Calculated properties

adsorbed HCOO on Cu(111) by r2SCAN+rVV10//rev-vdW-DF2 (remark: the same calculation in rev-vdW-DF2 missed its lab check) → formation energy taking H2O(g), CH4(g) and H2(g) as reference states 1.38 eV
an O vacancy near the interface of Al2O3 on GaN(0001), 4.8 Å into the amorphous Al2O3 from interface 1, the Ga face, (0001), of GaN against Al2O3, at a site bonded to 3 Al, Fermi level at the VBM of GaN, against O2 molecules by HISS (remark: one site in one model; not converged with the cell's size; not checked against measurements) → formation energy (q = +1) 4.63 eV
SiI2N(C(CH3)(NCH3))(CH3) adsorbate on Ni–Si-terminated NiSi(111) by optB88-vdW//rev-vdW-DF2 (remark: the same calculation in rev-vdW-DF2 missed its lab check; some starts fell apart, so it may be short-lived) → formation energy with respect to gaseous CH4, NH3, SiH4, HI and H2 -0.23 eV
SiH3SiH2SiH2 adsorbed on Si-terminated ZrSi2(021) (axes c < a < b) by optB88-vdW//rev-vdW-DF2 (remark: the same calculation in rev-vdW-DF2 missed its lab check) → formation energy (reference species: SiH4(g), H2(g)) -1.43 eV